Calculated properties

| Compound | Space group | System | Theory | Remark | Result |
|---|---|---|---|---|---|
| TaSi2 | P6222 | C40 structure, in shear on (11-20) along [0001], other stresses relaxed | r2SCAN meta-GGA | - | lowest phonon frequency (of the zone-centre optical modes, negative if imaginary, at 19.2% shear strain) 2.01 THz |
| bare AlN(10-10) | - | Co atom (in C12H10Co2O6; bonded to 6 C) of reacted dicobalt hexacarbonyl tert-butylacetylene (rearranged), coverage 0.59 per nm² | PBEsol ΔSCF on r2SCAN+rVV10 geometries | its lab check passed, but had no case like this; its calibration, in a metal, may not carry over; other products may be lower; less sure, as electrons probably drifted into a level that the hole pulls down; less sure for a transition metal in a compound | core-level Co 2p3/2 binding energy (from the vacuum level of the adsorbate-free surface, calibrated to one measured line) 785.72 eV |
| unmodified gold (111) | - | ordered monolayer of the carboxylic acid C12H24O2 (R-COOH → RCOO* + ½ H2, R = undecyl) | r2SCAN+rVV10 on rev-vdW-DF2 geometries | not checked against measurements; without the herringbone reconstruction; a small difference, which magnifies errors | reaction energy per added molecule (on going from 3.92 to 4.58 per nm², negative if favourable) -0.6 eV; reaction energy per added molecule (on going from 4.58 to 5.49 per nm², negative if favourable) -1.4 eV |
| aqueous reaction GeF$_3$-OSi(OH)$_3$ + F⁻ (Ge–O cleavage, Ge silicate cluster model) | - | extra explicit waters: 3, etchant: 1 M, mechanism: associative | ωB97M-V/C-PCM//B3LYP-D4 | this method missed its lab check; no saddle was found, so a constrained structure stands in for it; in ωB97M-V/SMD it lies below a neighboring minimum, so is no barrier from that side | Gibbs energy of the first transition state relative to the separated reactants (Ge-F forms, 25 °C) 3.8 kJ/mol |
| initially bare W(100), after adsorbing 7.5 F per nm² | - | reaction F(g) → F(surface), 0.80 nm² cell | RPBE//r2SCAN+rVV10 | r2SCAN+rVV10 missed its lab check; r2SCAN+rVV10's magnetism here may be an artefact | mean reaction energy (from zero up to this coverage) -5.30 eV |
| gas-phase protolysis ScCp2Cl + CH3CH2OH → Sc(CH3CH2O)Cp2 + HCl | - | - | r2SCAN-D4//ωB97X-D3(BJ) | the same calculation in ωB97M-V missed its lab check on transition metals' reaction enthalpies | reaction enthalpy at 298 K 47.2 kJ/mol |
| β-Si$_3$N$_4$(0001) surface with 6.0 NH$_2$/nm² and 6.0 NH/nm² | - | reaction N-H* + SiMe2Cl2 → N-SiMe2Cl* + HCl (first ligand exchange), A$_{cell}$ = 1.50 nm² | HSE06-D3(BJ)//r2SCAN+rVV10 with a CCSD(T) cluster correction | r2SCAN+rVV10 missed its lab check on barriers; other bonds change too | reverse barrier (from the adsorbed products) 1.27 eV; overall barrier (largest rise from any state to a later one, desorption included) 0.93 eV |
| the reaction CHC* → C2* + H* on Rh(100) | - | - | harmonic transition-state theory on rev-vdW-DF2 | this method missed its lab check on barriers | log10 of the forward rate constant in s⁻¹ (200 °C) -1.5; log10 of the forward rate constant in s⁻¹ (300 °C) 1.1; log10 of the forward rate constant in s⁻¹ (400 °C) 2.9; log10 of the backward rate constant in s⁻¹ (300 °C, per site at unit coverages) 6.9 |
| anatase TiO$_2$ (I41/amd) with F at 0.781% of the O positions and a dopant density of 4.6 × 10²⁰ /cm³ | - | neutral dopants arranged periodically, fixed undoped r2SCAN cell, without spin-orbit interaction | LAK on r2SCAN geometries | the same calculation in HSE06 missed its lab check | calculated change in the band gap (undoped host with as many electrons in jellium) 0.021 eV; optical effective mass (undoped host with as many electrons in jellium) 0.802 m_e; unscreened plasma energy (undoped host with as many electrons in jellium) 0.886 eV |
| bixbyite In$_2$O$_3$ | - | In-site Ir, charge +2, spin 1, on the In site with 6 O at a mean 2.18 Å, about Ci symmetry, nucleus: In with 6 O at 2.10 to 2.41 Å, 3.39 Å from the atom with the most spin, mean of 2 alike | DD-PBE0 on HSE06 geometries | the isotropic part lacks core polarization | isotropic ¹¹⁵In hyperfine coupling a 38.1 MHz; axial ¹¹⁵In hyperfine coupling b (A∥ = a + 2b) 4.14 MHz |
| insertion channel of the gas-phase SiF$_2$ + Pt(CH$_3$)$_2$(CO)$_2$ reaction leading to Pt(SiF$_2$CH$_3$)(CH$_3$)(CO)$_2$ | - | - | PW6B95-D3(BJ)//ωB97X-D3(BJ) | the same calculation in ωB97M-V missed its lab check on activation energies | activation enthalpy at 298 K (from separated reactants, singlet path) -0.2 kJ/mol |
| a-InGaO (In:Ga = 1:1) | - | In atom (neighbours O at 2.05, 2.06, 2.08, 2.22 and 2.23 Å; nearest metal In at 3.29 Å; 2.56 Å from the defect) at interstitial H (charge +1; as a hydroxyl; nearest metals Ga at 2.4 Å, In at 2.6 Å, In at 2.6 Å, In at 2.7 Å and In at 2.9 Å) | LAK on r2SCAN geometries | such values missed their lab check, which had only other elements; a learned potential made the glass | quadrupole coupling C_Q of ¹¹⁵In 196 MHz; field-gradient asymmetry η 0.56 |
| TiN(111) with a full NH adlayer extending the nitrogen sublattice | - | N atom (in C6H18N3Zr; bonded to 2 C and Zr; accepting an H bond from N; one of 3 alike) of the adsorbed product of the step N-H* + Zr(NMe2)4 → N-Zr(NMe2)3* + HNMe2, adsorbate coverage of 1.08 per nm² | r2SCAN ΔSCF on r2SCAN+rVV10 geometries | not checked against measurements; an idealized termination; the product may have lower forms; the hole is probably overscreened in this small cell | core-level N 1s binding-energy shift (relative to N bonded to 2 C and Zr in gaseous Zr(NMe2)4, after adding the adsorbate-free surface's work function) -2.39 eV; final-state (screening) part of the N 1s shift (relative to N bonded to 2 C and Zr in gaseous Zr(NMe2)4, after adding the adsorbate-free surface's work function) -1.39 eV |
| the aqueous cleavage of the Si-O bond of Si(OH)3-OPO(OH)2 (a cluster model of phosphosilicate glass) by HF | - | 3 further explicit waters, etchant at 1 mol/L, associative path | ωB97M-V/SMD//B3LYP-D4 | this method missed its lab check | Gibbs energy of the intermediate relative to the separated reactants (adduct, 25 °C) -19.7 kJ/mol |
| interfacial V in the Cu(111)/Ti-TiN(111) coincidence interface (Ti-terminated TiN) | - | area per solute 0.66 nm², supercell with 4:3 surface cells, rotation angle 30°, in-plane strains in TiN of -2.4% and -2.4% | DFT (PBEsol) | the same calculation in r2SCAN missed its lab check; an idealized interface, with no sites tried inside the TiN; the conductor would break within itself first | Rice-Wang change in the work of separation per solute atom (negative if embrittling) (solute on the Cu fracture surface) 0.43 eV |
| bilayer of MoSSe (Se-Mo-S from the bottom) on MoSSe (S-Mo-Se from the bottom) with its upper layer shifted 1/6 of the cell's long diagonal from AbA AbA stacking | - | under a vertical pressure of 1 GPa, sites lettered from the bottom, anions in capitals, AbA BcB is at 1/3 | r2SCAN+rVV10 | not checked against measurements | energy (enthalpy) relative to AbA BcB stacking 57.92 meV per unit cell; interlayer spacing between the facing atomic planes 3.496 Å; electrostatic potential step (vacuum above minus below) -8.2 mV |